According to r2SCAN+rVV10//rev-vdW-DF2, the bond scission of adsorbed AlHBr₂ that gives AlHBr* and Br* on tungsten (110) (remark: the same calculation in rev-vdW-DF2 missed its lab check; the saddle is mainly another motion than the bond's breaking) has an activation barrier from the adsorbed reactant of 0.08 eV and an energy of the transition state relative to the gas-phase reactant of -3.29 eV.

According to rev-vdW-DF2, the elementary step SiHF₃* + * → SiHF₂* + F* on tetragonal MoSi₂(112) with Si termination (remark: this method missed its lab check) has an activation barrier from the adsorbed reactant of 0.80 eV and an energy of the transition state relative to the gas-phase reactant of 0.56 eV.